{"formula": "ordered Sc0.5Al0.5N", "sg": "P4/mmm, tetragonal", "xc": "AM05", "bulk elastic modulus [GPa]": 223}
{"formula": "HgMg3S3Se", "sg": "P3m1", "xc": "PET-OMat-S (machine-learned potential)", "bulk elastic modulus [GPa]": 51}